one Cr atom on free-standing graphene with a single C vacancy, at 2% biaxial tension
functional: rev-vdW-DF2 on r2SCAN+rVV10 geometries
remark: the same calculation in r2SCAN+rVV10 missed its lab check
binding energy (at its deepest site, against the free atom, positive if bound): 6.91 eV
energy relative to the free atom (at the transition state for passing through): -4.22 eV

one In adatom on free-standing graphene with an alternating N,O rim-substituted divacancy (4 substituted sites)
functional: HSE06+rVV10 on r2SCAN+rVV10 geometries
remark: the same calculation in r2SCAN+rVV10 missed its lab check
binding energy (at its deepest site, against the free atom, positive if bound): 2.51 eV
energy relative to the free atom (at the transition state for passing through): -0.03 eV
energy relative to an adatom on the pristine sheet (at its deepest site): -1.57 eV
energy relative to an adatom on the pristine sheet (at the transition state for passing through): 0.91 eV

single Bi atom on Te-deficient freestanding monolayer 1H-MoTe2, one Te atom removed from the top surface
functional: r2SCAN+rVV10
remark: this method missed its lab check
binding energy (at its deepest site, against the free atom, positive if bound): 3.62 eV
energy relative to the free atom (at the transition state for passing through): 2.13 eV
energy relative to bulk Bi (at its deepest site): -1.07 eV
energy relative to bulk Bi (at the transition state for passing through): 4.67 eV
energy relative to an adatom on the pristine sheet (at its deepest site): -3.24 eV
energy relative to an adatom on the pristine sheet (at the transition state for passing through): 2.50 eV

Sr single atom + V_S(top) + V_S(bottom), same column, in free-standing 1H-TaS2 monolayer
functional: rev-vdW-DF2
remark: the same calculation in r2SCAN+rVV10 missed its lab check; a lower state that displaces an atom of the sheet isn't counted
binding energy (at its deepest site, against the free atom, positive if bound): 4.45 eV
energy relative to bulk Sr (at its deepest site): -2.86 eV
energy relative to an adatom on the pristine sheet (at its deepest site): 0.30 eV

CuAl2 [I4/mcm], Ti-C pair (Ti on Al's site and interstitial C), θ phase structure, 96-site supercell, 4.62 Å apart, sharing 1 host neighbour, C beside 4 Al
functional: r²SCAN
remark: not checked against measurements; the interaction reaches far, so further shells and periodic images may matter
binding energy (positive if they attract): 0.133 eV

Sn single atom + V_S(top) + V_S(bottom), same column, in free-standing 1H-WS2 monolayer
functional: r2SCAN+rVV10
remark: this method missed its lab check
binding energy (at its deepest site, against the free atom, positive if bound): 2.79 eV
energy relative to the free atom (at the transition state for passing through): 1.61 eV
energy relative to bulk Sn (at its deepest site): 0.60 eV
energy relative to bulk Sn (at the transition state for passing through): 5.00 eV
energy relative to an adatom on the pristine sheet (at its deepest site): -1.78 eV
energy relative to an adatom on the pristine sheet (at the transition state for passing through): 2.63 eV

Cu [Fm-3m], Ta-C pair (Ta on Cu's site and interstitial C), 108-site supercell, 4.10 Å apart, sharing 1 host neighbour, C beside 6 Cu
functional: PBEsol on rescaled r2SCAN geometries
remark: not checked against measurements
binding energy (positive if they attract): -0.005 eV

Hf single atom on pristine 1H-phase TaS2 monolayer, free-standing
functional: rev-vdW-DF2
remark: the same calculation in r2SCAN+rVV10 missed its lab check
binding energy (at its deepest site, against the free atom, positive if bound): 7.15 eV
energy relative to the free atom (at the transition state for passing through): -3.61 eV
energy relative to bulk Hf (at its deepest site): -0.67 eV
energy relative to bulk Hf (at the transition state for passing through): 2.87 eV

K single atom on pristine 1H-phase WSe2 monolayer, free-standing
functional: HSE06+rVV10 on r2SCAN+rVV10 geometries
remark: the same calculation in r2SCAN+rVV10 missed its lab check
binding energy (at its deepest site, against the free atom, positive if bound): 1.15 eV
energy relative to the free atom (at the transition state for passing through): 7.25 eV

one Al adatom on freestanding intact graphene with the in-plane lattice expanded by 2% biaxially
functional: HSE06+rVV10 on r2SCAN+rVV10 geometries
remark: the same calculation in r2SCAN+rVV10 missed its lab check; may not be converged
binding energy (at its deepest site, against the free atom, positive if bound): 1.30 eV
energy relative to the free atom (at the transition state for passing through): 7.43 eV

one Bi atom on free-standing monolayer h-BN with a 21.8° tilt boundary of pentagons and heptagons, with B-B bonds
functional: r2SCAN+rVV10
remark: this method missed its lab check
binding energy (at its deepest site, against the free atom, positive if bound): 0.28 eV
energy relative to the free atom (at the transition state for passing through): 7.41 eV
energy relative to bulk Bi (at its deepest site): 2.27 eV
energy relative to bulk Bi (at the transition state for passing through): 9.96 eV
energy relative to an adatom on the pristine sheet (at its deepest site): -0.10 eV
energy relative to an adatom on the pristine sheet (at the transition state for passing through): 7.59 eV

one Zn atom on free-standing monolayer 1H-MoS2 with two neighbouring S vacancies in the upper face
functional: HSE06+rVV10 on r2SCAN+rVV10 geometries
remark: the same calculation in r2SCAN+rVV10 missed its lab check
binding energy (at its deepest site, against the free atom, positive if bound): 1.32 eV
energy relative to the free atom (at the transition state for passing through): 2.48 eV
energy relative to an adatom on the pristine sheet (at its deepest site): -1.11 eV
energy relative to an adatom on the pristine sheet (at the transition state for passing through): 2.69 eV

single Ti adatom on free-standing pristine monolayer 1H-MoS2 under 2% biaxial tensile strain
functional: rev-vdW-DF2 on r2SCAN+rVV10 geometries
remark: the same calculation in r2SCAN+rVV10 missed its lab check
binding energy (at its deepest site, against the free atom, positive if bound): 2.74 eV
energy relative to the free atom (at the transition state for passing through): -1.82 eV

one Co atom on free-standing monolayer 1H-WS2 with a vacancy of one W and all its six S neighbours
functional: r2SCAN+rVV10
remark: this method missed its lab check; the empty opening is metastable
binding energy (at its deepest site, against the free atom, positive if bound): 5.97 eV
energy relative to bulk Co (at its deepest site): -1.08 eV
energy relative to an adatom on the pristine sheet (at its deepest site): -3.83 eV

one vanadium atom on an unsupported 1T-HfS2 monolayer with two sulfur vacancies, one on each side, at the closest possible distance
functional: RPBE on r2SCAN+rVV10 geometries
remark: the same calculation in r2SCAN+rVV10 missed its lab check
binding energy (at its deepest site, against the free atom, positive if bound): 3.45 eV
energy relative to the free atom (at the transition state for passing through): -1.71 eV
energy relative to an adatom on the pristine sheet (at its deepest site): -0.22 eV
energy relative to an adatom on the pristine sheet (at the transition state for passing through): 1.52 eV

one Sc atom on free-standing pristine graphene
functional: rev-vdW-DF2 on r2SCAN+rVV10 geometries
remark: the same calculation in r2SCAN+rVV10 missed its lab check
binding energy (at its deepest site, against the free atom, positive if bound): 1.55 eV
energy relative to the free atom (at the transition state for passing through): 5.55 eV

isolated Ir atom on a suspended pristine GaS monolayer
functional: RPBE on r2SCAN+rVV10 geometries
remark: the same calculation in r2SCAN+rVV10 missed its lab check
binding energy (at its deepest site, against the free atom, positive if bound): 4.89 eV
energy relative to the free atom (at the transition state for passing through): -2.10 eV

one Li atom on a defect-free, freestanding hexagonal SiO2 bilayer
functional: RPBE on r2SCAN+rVV10 geometries
remark: the same calculation in r2SCAN+rVV10 missed its lab check
binding energy (at its deepest site, against the free atom, positive if bound): 0.00 eV
energy relative to the free atom (at the transition state for passing through): 0.60 eV

single Ca atom on defective monolayer h-BN (free-standing, single N vacancy)
functional: r2SCAN+rVV10
remark: this method missed its lab check
binding energy (at its deepest site, against the free atom, positive if bound): 1.45 eV
energy relative to the free atom (at the transition state for passing through): 2.07 eV
energy relative to bulk Ca (at its deepest site): 0.79 eV
energy relative to bulk Ca (at the transition state for passing through): 4.30 eV
energy relative to an adatom on the pristine sheet (at its deepest site): -1.26 eV
energy relative to an adatom on the pristine sheet (at the transition state for passing through): 2.26 eV

one Ir atom on a free-standing octahedral (1T) HfSe2 monolayer missing one Se atom from its upper face
functional: r2SCAN+rVV10
remark: this method missed its lab check
binding energy (at its deepest site, against the free atom, positive if bound): 7.31 eV
energy relative to bulk Ir (at its deepest site): 0.27 eV
energy relative to an adatom on the pristine sheet (at its deepest site): -2.43 eV

single Hf atom on Se-deficient freestanding monolayer 1H-WSe2, one Se atom removed from the top surface
functional: rev-vdW-DF2 on r2SCAN+rVV10 geometries
remark: the same calculation in r2SCAN+rVV10 missed its lab check
binding energy (at its deepest site, against the free atom, positive if bound): 6.26 eV
energy relative to the free atom (at the transition state for passing through): -1.80 eV
energy relative to an adatom on the pristine sheet (at its deepest site): -4.62 eV
energy relative to an adatom on the pristine sheet (at the transition state for passing through): -0.15 eV

Au single atom on defective free-standing 1H-WS2 monolayer with a seven-atom vacancy (1 W + its 6 S neighbours)
functional: r2SCAN+rVV10
remark: this method missed its lab check; the empty opening is metastable
binding energy (at its deepest site, against the free atom, positive if bound): 6.30 eV
energy relative to bulk Au (at its deepest site): -2.48 eV
energy relative to an adatom on the pristine sheet (at its deepest site): -5.33 eV

one Mo atom on free-standing monolayer 1H-MoTe2 with one Mo vacancy
functional: RPBE on r2SCAN+rVV10 geometries
remark: the same calculation in r2SCAN+rVV10 missed its lab check
binding energy (at its deepest site, against the free atom, positive if bound): 9.42 eV
energy relative to the free atom (at the transition state for passing through): -2.35 eV
energy relative to an adatom on the pristine sheet (at its deepest site): -8.84 eV
energy relative to an adatom on the pristine sheet (at the transition state for passing through): -1.77 eV

isolated Rh atom on a suspended pristine InSe monolayer
functional: rev-vdW-DF2 on r2SCAN+rVV10 geometries
remark: the same calculation in r2SCAN+rVV10 missed its lab check
binding energy (at its deepest site, against the free atom, positive if bound): 5.10 eV
energy relative to the free atom (at the transition state for passing through): -3.36 eV